DFT results

PBEsol+U+SOC gives rhombohedral TbAgS2 (No. 166) a theoretical band gap of 1.5 eV.
DFT-PBEsol gives Al5Ga3N8 (C222) (-1.5% uniaxial strain along [100]) a theoretical band gap of 2.2 eV.